Computed values

TiNbCAs [No. 164], (112̄0) surface plane, 4.9 Å film by PET-MAD-S 1.6 (machine-learned potential) => surface formation energy 2.39 J m⁻²
AgCu₅ [No. 65], (010) surface plane, 5.5 Å film by r²SCAN+SOC (remark: doubtful: it includes the strain energy of another functional's geometry) => surface formation energy 1.83 J m⁻²
NbCo₅ [No. 65], (100) surface plane, 3.6 Å film by HSE (remark: doubtful: it includes the strain energy of another functional's geometry) => surface formation energy 1.86 J m⁻²
PbGeTeO₆ [No. 149], (112̄0) surface plane, 5.1 Å film by r²SCAN => surface formation energy 0.80 J m⁻²